Computed values

Formula  Space group  Case  Theory  Remark  Result  measured
TiVWFe5Co4  P1  -  DFT-r2SCAN  doubtful: it includes the strain energy of another functional's geometry  E_mix (ref. TiVWCo9 and TiVWFe9, both R3m) -34.36 meV/atom  -
CaZnSi  P63/mmc  (11-20) face, t_film = 4.2 Å  r2SCAN+rVV10  -  calculated band gap 0.21 eV  -
SC16 GaAs  -  (0 0 1) face, t_film = 10.4 Å  DFT (LDA)  -  ionization potential 5.00 eV  GaAs (F-43m): ionisation energy = 5.25 eV ((001) face, c(4x4) reconstruction, work function plus Fermi level position 0.4 eV)
NaLi2MoO3F3  R3  -  DFT (LDA)  -  directionally averaged hole effective mass (harmonic mean) 3.594 m_e; G_Hill 35.66 GPa; aggregate Young's modulus Y (VRH) 90.46 GPa; second-order elastic constant C11 116.8 GPa; second-order elastic constant C12 42.52 GPa; second-order elastic constant C13 37.91 GPa  -
Sc2Pd3Sn2  R3m  -  SOGGA  -  calculated band gap 0.00 eV  -
MoO2  Fm-3m  (111) surface, 8.5 Å film  TASK  -  ionization potential 4.85 eV  -
NiF3  R-3  (11-20) surface, 12.0 Å film  DFT-r2SCAN  -  max. atomic spin moment ms 1.044 μ_B  -
KAgRuCl6  P312  neutral helium interstitial, 27-atom simulation cell  r2SCAN+rVV10  -  net spin magnetization integrated over the cell 6 μ_B; max. atomic spin moment ms 1.272 μ_B  -
PtCuAl4  C2/m  neutral aluminum vacancy (next to 1 Cu and 3 Pt), 36 atoms per supercell, pure elements as reference  mBEEF  doubtful: it includes the strain energy of another functional's geometry  defect formation enthalpy ΔHf 2.57 eV  -
NbSe2Br2  C2/m  freestanding sheet, 2-layer  MS1  -  average electron effective mass 2.40 m_e  -
SrV3O8  C2/m  (1 1 0) face, t_film = 14.0 Å  DFT-r2SCAN  -  calculated band gap 0.49 eV  -
PtSSe  Pm  freestanding sheet, 2-layer  HSE06+D3  -  calculated band gap 1.31 eV  -